DFT results

With GGA-PBEsol, we obtain for PbCdS2O6 (space group Pm) an average distance between S and its 3 nearest neighbours of 1.549 Å.
With PET-OMat-S (machine-learned potential), we obtain for BaSr2Co3O6 (space group C2) a bulk modulus B of 86 GPa.